## Sr$_3$La$_2$Pb$_3$ in P6$_3$/mcm
r²SCAN results
shear modulus: 21 GPa
Young's modulus: 52 GPa

## MnBe$_2$P$_2$ in Pnnm
r²SCAN results
bulk modulus: 82 GPa

## Be$_2$GeSiBN$_5$(10$\bar{3}$) surface in C2
r²SCAN results
surface energy: 2.55 J/m2

## CdAl2Te4 in Pmn21, carriers: holes
HSE06 with spin-orbit coupling where it matters, averaged at 300 K, over all directions results
mean hole mass in HSE06: 0.47 mₑ

## Sr$_2$SbAs$_3$O$_{12}$ in P$\bar{3}$1m, gap: HSE06, wavelength: 589, thickness: 500
r2SCAN with independent particles and HSE06's gap, where absorption reaches 1 per μm results
remark: by direct transitions alone, 0.54 eV above the indirect gap
photon energy at which absorption reaches 1 per μm: 5.80 eV

## Ag$_{10}$Te in P$\bar{3}$
r2SCAN+rVV10 results
net magnetic moment: 0.00 μB/atom

## Cs$_3$Bi$_7$O$_9$Te$_3$ in P6$_3$cm
r²SCAN results
shear modulus: 6 GPa
Young's modulus: 15 GPa

## NiTh(BO$_3$)$_2$(10$\bar{1}$7) surface in R$\bar{3}$
r2SCAN+U results
surface energy: 1.02 J/m2

## Mn$_2$CoGa in Imm2
r²SCAN results
formation energy: -0.23 eV/atom

## AuAlI$_4$ in I$\bar{4}$
HSE06 results
net magnetic moment: 0.00 μB/atom

## tetragonal CaMgHf₂O₆ in P4₂/nmc, (101) surface
r²SCAN results
surface energy: 1.62 J/m2

## AgIn$_3$TeSe$_4$ in P1
r2SCAN+rVV10 results
volume: 29.2 Å³/atom

## ThRh2Au in P4/mmm, no spin
r²SCAN results
density: 14.44 g/cm³
cohesive energy: 5.87 eV/atom
states at Fermi level: 0.555 per eV per atom

## CsY$_2$AsS$_2$ in P$\bar{3}$m1
HSE06 results
calculated least direct gap: 2.30 eV
calculated band gap with spin-orbit coupling: 1.22 eV

## ScTcN$_2$ in Pnma
r²SCAN results
net magnetic moment: 0.00 μB/atom

## CaRh5In4 in C2/m
PBEsol results
bulk modulus: 152 GPa

## alpha-cupric iodate
r2SCAN+U results
bulk modulus: 37 GPa

## Ba$_4$GeSe$_2$ in I$\bar{4}$2d
HSE06 results
calculated band gap: 1.07 eV

## LiCuO2 in Cmcm
r²SCAN results
bulk modulus: 95 GPa

## NiPtGe2 in Pmn21, (011) surface, no spin
r²SCAN results
surface energy: 1.30 J/m2

## NaLi3TiTeSe3 in P212121, (101) surface
r2SCAN+rVV10 results
surface energy: 0.37 J/m2

## CuMg$_2$ScO$_4$ in P$\bar{3}$m1
r²SCAN results
formation energy: -2.75 eV/atom

## Ti2WAl in Fm-3m, face: (1 0 0)
r²SCAN results
mean surface energy of the equilibrium shape: 2.46 J/m²
share of the equilibrium shape on its main form of face: 43 %
flatness of the equilibrium shape: 1
elongation of the equilibrium shape: 1
sphericity of the equilibrium shape: 0.98
formation energy of a 5 nm particle: 0.027 eV per atom

## LiAs$_3$O$_8$ in C2/c
HSE06 results
calculated band gap: 3.33 eV